{"formula": "HfN", "sg": "Fm3̄m", "case": "sodium at the hafnium position", "xc": "RPBE on r2SCAN geometries", "remark": "not checked against measurements", "heat of solution of sodium (references: bulk Na and bulk Hf) [eV]": 1.22}
{"formula": "V2N", "sg": "P-31m", "case": "interstitial Ru", "xc": "RPBE on r2SCAN geometries", "remark": "not checked against measurements", "Ru defect formation energy (reference: elemental bulk Ru) [eV]": 4.60}
{"formula": "TiSi", "sg": "Pnma", "case": "interstitial O, most stable site, O taken from O2 gas", "xc": "PBEsol on rescaled r2SCAN geometries", "remark": "not checked against measurements", "energy of solution ΔE_sol (ZPE not included) [eV]": -1.37, "energy of dissolution (r2SCAN ZPVE included) [eV]": -1.35}
{"formula": "WN", "sg": "Pm3̄m", "case": "molybdenum at the tungsten position", "xc": "PBEsol on r2SCAN geometries", "remark": "not checked against measurements", "heat of solution of molybdenum (references: bulk Mo and bulk W) [eV]": -0.04}
{"formula": "an extra Nb atom in amorphous Ta2N", "case": "relaxed from the largest voids, mean over sites", "xc": "PBEsol on r2SCAN geometries", "remark": "not checked against measurements; a learned potential made the glass; the glass settled further at some sites", "solution energy with respect to elemental bulk Nb [eV]": -0.46}
{"formula": "excess Pb atom in non-crystalline Al₂O₃", "case": "charge state 0, ground-state site in each structural model, averaged over models", "xc": "r2SCAN", "remark": "not checked against measurements; a learned potential made the glass; charge or spin leaves the guest in some cells", "solution energy with respect to elemental bulk Pb [eV]": 3.25, "dissolution energy with respect to a free Pb atom [eV]": 0.43}
{"formula": "an extra Cu atom in amorphous La2O3", "case": "charge +2, Fermi level at mid-gap, mean over cells' lowest sites", "xc": "PBEsol on r2SCAN geometries", "remark": "not checked against measurements; a learned potential made the glass; the glass settled further in some cells", "solution energy with respect to elemental bulk Cu [eV]": 1.64, "dissolution energy with respect to a free Cu atom [eV]": -2.43}
{"formula": "HfO₂ with an amorphous structure", "case": "one Kr atom, most favorable site in one cell, center to nearest glass atom 1.94 Å before insertion, shortest contact after insertion 2.70 Å for Kr–O", "xc": "r2SCAN+rVV10", "remark": "not checked against measurements; a learned potential made the glass; bonds of the glass change", "solution energy E_sol (gas-phase reference, negative = bound) [eV]": 2.22, "zero-point energy correction to the solution energy [eV]": 0.03}
{"formula": "TiSi₂", "sg": "Fddd", "case": "interstitial hydrogen atom, lowest-energy site, H coordinated by 2 Si and 2 Ti, relative to gas-phase H₂", "xc": "r2SCAN", "remark": "not checked against measurements", "energy of solution ΔE_sol (ZPE not included) [eV]": 0.54, "solution energy E_sol including zero-point energy [eV]": 0.61}
{"formula": "one excess Bi atom in organosilicate low-k dielectric (SiCOH) with 1/4 of bridges as CH₂", "case": "charge state 0, ground-state site in each structural model, averaged over models", "xc": "r2SCAN", "remark": "not checked against measurements; the glass is a bond-switching model", "solution energy with respect to elemental bulk Bi [eV]": 2.16, "dissolution energy with respect to a free Bi atom [eV]": -0.12}
{"formula": "Ta₂N", "sg": "P3̄1m", "case": "interstitial copper atom", "xc": "PBEsol on r2SCAN geometries", "remark": "not checked against measurements", "Cu defect formation energy (reference: elemental bulk Cu) [eV]": 4.36}
{"formula": "an extra Al atom in hydrogenated amorphous silicon carbonitride (SiCN:H) with 39% H", "case": "charge +1, Fermi level at mid-gap, mean over cells' lowest sites", "xc": "PBEsol on r2SCAN geometries", "remark": "not checked against measurements; the glass is a bond-switching model; the glass settled further in some cells", "solution energy with respect to elemental bulk Al [eV]": 0.43, "dissolution energy with respect to a free Al atom [eV]": -3.38}
{"formula": "hydrogenated amorphous silicon carbide (a-SiC:H, 42 at.% H, Si₄₀C₄₄H₆₀ cell)", "case": "one NO molecule, most favorable site in one cell, center to nearest glass atom 2.39 Å before insertion, shortest contact after insertion 2.42 Å for O–H", "xc": "r2SCAN on r2SCAN+rVV10 geometries", "remark": "not checked against measurements; the glass is a bond-switching model; the search can miss sites where the gas takes an electron or reacts", "solution energy E_sol (gas-phase reference, negative = bound) [eV]": 0.02}
{"formula": "Ta", "sg": "Im3̄m", "case": "interstitial silver atom", "xc": "PBEsol on r2SCAN geometries", "remark": "not checked against measurements", "Ag defect formation energy (reference: elemental bulk Ag) [eV]": 5.48}
{"formula": "ScAl₃", "sg": "Pm3̄m", "case": "zinc at the scandium position, rich conditions defined by equilibrium with the elemental solids or by vacancy formation energies falling to zero, other intermetallic or compound phases disregarded", "xc": "r2SCAN", "remark": "not checked against measurements", "Zn impurity formation energy in the Al-rich limit, referenced to bulk Zn [eV]": 0.95, "Zn impurity formation energy in the Sc-rich limit, referenced to bulk Zn [eV]": 2.92}
{"formula": "TaSi2", "sg": "P6222", "case": "Cu on Si's site", "xc": "RPBE on r2SCAN geometries", "remark": "not checked against measurements", "heat of solution of copper (references: bulk Cu and bulk Si) [eV]": 0.68}
{"formula": "an extra Ba atom in fluorosilicate glass (SiOF) with 7% F", "case": "charge +1, Fermi level at mid-gap, mean over cells' lowest sites", "xc": "PBEsol on r2SCAN geometries", "remark": "not checked against measurements; the glass is a bond-switching model", "solution energy with respect to elemental bulk Ba [eV]": -1.13, "dissolution energy with respect to a free Ba atom [eV]": -3.24}
{"formula": "NiSi", "sg": "Pnma", "case": "gallium at the silicon position", "xc": "r2SCAN", "remark": "not checked against measurements", "heat of solution of gallium (references: bulk Ga and bulk Si) [eV]": 0.15}
{"formula": "TiAlN2", "sg": "I41/amd", "case": "interstitial Mo, an ordered alloy", "xc": "optB86b-vdW on r2SCAN geometries", "remark": "not checked against measurements; it pushes an atom of Al off its site", "Mo defect formation energy (reference: elemental bulk Mo) [eV]": 9.28}
{"formula": "WC", "sg": "P6̄m2", "case": "O bound to the W vacancy, O next to 5 W and 1 C, host C displaced off the lattice sites, including the vacancy's formation, O taken from H2O with release of H2, removed W referred to the pure element", "xc": "RPBE on rescaled r2SCAN geometries", "remark": "not checked against measurements", "energy of solution ΔE_sol (ZPE not included) [eV]": 6.85, "energy of dissolution (r2SCAN ZPVE included) [eV]": 6.64}
{"formula": "Rh", "sg": "Fm3̄m", "case": "cobalt at a substitutional site", "xc": "PBEsol on r2SCAN geometries", "remark": "not checked against measurements", "Co defect formation energy (reference: elemental bulk Co) [eV]": 0.34}
{"formula": "excess Y atom in non-crystalline Si₃N₄", "case": "defect charge +2, E_F at mid-gap, mean over cells (lowest-energy site in each)", "xc": "HSE06 on r2SCAN geometries", "remark": "not checked against measurements; a learned potential made the glass; the guest binds to a flaw of the glass in some cells; charge or spin leaves the guest in some cells; an electronic state is unsure; the glass settled further in some cells", "dissolution energy with respect to a free Y atom [eV]": -4.81}
{"formula": "Hf", "sg": "P63/mmc", "case": "interstitial Co", "xc": "RPBE on r2SCAN geometries", "remark": "not checked against measurements", "Co defect formation energy (reference: elemental bulk Co) [eV]": 1.21}
{"formula": "amorphous sp²-bonded BN", "case": "one He atom, at one cell's lowest site, centred 2.76 Å from the nearest atom of the undisturbed glass, closest contact He to B 2.76 Å", "xc": "r2SCAN on r2SCAN+rVV10 geometries", "remark": "not checked against measurements; the glass is a bond-switching model", "solution energy E_sol (gas-phase reference, negative = bound) [eV]": 0.04}
{"formula": "Ta₄N₃", "sg": "I4/mmm", "case": "copper at the tantalum position, ordered alloy, most stable of the symmetry-inequivalent sites", "xc": "RPBE on r2SCAN geometries", "remark": "not checked against measurements", "heat of solution of copper (references: bulk Cu and bulk Ta) [eV]": 1.51}
{"formula": "WSi₂", "sg": "I4/mmm", "case": "titanium at the tungsten position, rich conditions defined by equilibrium with the elemental solids or by vacancy formation energies falling to zero, other intermetallic or compound phases disregarded", "xc": "RPBE on r2SCAN geometries", "remark": "not checked against measurements; may not be converged with the cell's size", "Ti impurity formation energy in the W-rich limit, referenced to bulk Ti [eV]": -0.38, "Ti impurity formation energy in the Si-rich limit, referenced to bulk Ti [eV]": -1.29}
{"formula": "excess Ga atom in non-crystalline Al₂O₃", "case": "defect charge +1, E_F at mid-gap, mean over cells (lowest-energy site in each)", "xc": "HSE06 on r2SCAN geometries", "remark": "not checked against measurements; a learned potential made the glass", "dissolution energy with respect to a free Ga atom [eV]": -2.05}
{"formula": "Sc₂O₃ with an amorphous structure", "case": "one H2O molecule, most favorable site in one cell, center to nearest glass atom 1.94 Å before insertion, shortest contact after insertion 1.34 Å for H–O", "xc": "r2SCAN on r2SCAN+rVV10 geometries", "remark": "not checked against measurements; a learned potential made the glass; for the intact gas, which may also react with the glass", "solution energy E_sol (gas-phase reference, negative = bound) [eV]": 0.09}
{"formula": "organosilica glass (SiCOH) with Si:CH3 = 3:1 (model composition Si₃₀C₁₀O₅₅H₃₀)", "case": "one CH4 molecule, deepest energy well in a single cell, centered 2.55 Å from the closest atom of the undisturbed matrix, with a closest H–H contact of 2.41 Å", "xc": "PBE0-D3(BJ) on r2SCAN+rVV10 geometries", "remark": "not checked against measurements; the glass is a bond-switching model", "solution energy E_sol (gas-phase reference, negative = bound) [eV]": -0.29}
{"formula": "borosilicate glass with 4 B per 15 Si and one extra Li atom", "case": "defect charge +1, E_F at mid-gap, mean over cells (lowest-energy site in each)", "xc": "DD-PBE0 on r2SCAN geometries", "remark": "not checked against measurements; the glass is a bond-switching model", "dissolution energy with respect to a free Li atom [eV]": -3.90}
{"formula": "excess Cu atom in non-crystalline HfAl₂O₅", "case": "defect charge -1, E_F at mid-gap, mean over cells (lowest-energy site in each)", "xc": "DD-PBE0 on r2SCAN geometries", "remark": "not checked against measurements; a learned potential made the glass; the glass settled further in some cells", "dissolution energy with respect to a free Cu atom [eV]": 0.60}
{"formula": "excess Cu atom in non-crystalline Al₂SiO₅", "case": "defect charge +1, E_F at mid-gap, mean over cells (lowest-energy site in each)", "xc": "r2SCAN", "remark": "not checked against measurements; a learned potential made the glass", "solution energy with respect to elemental bulk Cu [eV]": 1.21, "dissolution energy with respect to a free Cu atom [eV]": -2.69}